formula	space group	case	theory	remark	result	experiment
CsPt2Te3	R-3m	-	r2SCAN+rVV10	-	mass density 7.72 g/cm^3; energy relative to the most stable decomposition products -35 meV/atom; E_coh per atom 4.10 eV atom⁻¹	-
Sc7In3	Immm	-	GGA-PBEsol	-	bulk modulus B 70 GPa	-
BaIn2Te4	Cccm	-	Boltzmann equation in r2SCAN+rVV10	-	relative coherence contribution to the lattice thermal conductivity at 300 K (BTE, r2SCAN) 4.79 %; ratio of κ_L in the most conductive direction to that in the least conductive at 300 K (Boltzmann transport, r²SCAN) 1.74; lattice contribution to the thermal conductivity along the least conducting axis at 300 K, calculated by solving the BTE with the r²SCAN functional 1.15 W/(m·K); mean fractional phonon linewidth at T = 300 K from r²SCAN Boltzmann transport calculations 1.68 %; direction-averaged lattice contribution to the thermal conductivity at 300 K from Boltzmann transport theory at the r2SCAN level 1.46 W/(m·K)	-
D03 triiron aluminide	-	-	r²SCAN	-	absolute ratio of negative- to positive-Grüneisen mode contributions to thermal expansion at 300 K, calculated with r²SCAN 0.00 %; mean linear thermal expansion coefficient at 300 K within the full quasi-harmonic approximation (r2SCAN) 13.2 10⁻⁶/K	linear thermal expansion coefficient = 19 10⁻⁶/K (DO3)
SrTiN2	P4/nmm	-	r²SCAN	-	static k value 25.2	-
Fe5Al4Si	P4/mmm	-	r²SCAN	the magnetic order is undecided	largest site-resolved magnetic moment 2.56 μB; net magnetization 0.26 T; abs(P(E_F)) 22 %; min(E_non-FM) − E_FM -44 meV per magnetic atom	-
MgZnO2	Pna21	temperature: 300, grain: 20, mass of: Mg, mass: 65.4	Boltzmann equation in r2SCAN, with Mg's mass set to 65.4	-	orientation-averaged phonon thermal conductivity at 300 K from the Boltzmann transport equation using r²SCAN and a modified mass for one element 42.08 W/(m·K); maximum directional κ_L at 300 K from the r2SCAN phonon Boltzmann transport equation with one element's mass modified 44.95 W/(m·K); smallest principal component of the lattice thermal conductivity tensor at 300 K from the Boltzmann transport equation with r²SCAN and a modified mass for one element 40.02 W/(m·K); r2SCAN-BTE phonon thermal conductivity anisotropy factor (highest/lowest direction) at 300 K after changing the atomic mass of one element 1.12; orientationally averaged lattice thermal conductivity κ_l at 300 K with monoisotopic elements and mass substitution on one species (Peierls–Boltzmann equation, r2SCAN) 47.56 W/(m·K); r²SCAN BTE mode-averaged phonon linewidth normalized by frequency at 300 K with mass substitution on one element 0.72 %	-
CoSeCl	C2/m	-	r2SCAN+rVV10	-	volume per atom 18.8 Å³/atom	-
LiClO4	Cmcm	-	r2SCAN+rVV10	-	heat of formation -0.69 eV atom⁻¹	LiClO4 (Pnma): formation enthalpy = -380.74 kJ/mol (298.15 K)
brookite titanium dioxide	-	gap: G0W0, wavelength: 589, thickness: 500	r2SCAN with independent particles and G0W0's gap, where absorption reaches 1 per μm	0.40 eV above the gap	photon energy at which the absorption coefficient reaches 1 μm⁻¹ 4.37 eV	-
Gd3GaO6	Cmc21	(221) surface	r²SCAN	may be polar	surface energy σ 1.19 J/m²	-
TaMn	Pm-3m	-	r²SCAN	-	bulk modulus B 254 GPa	-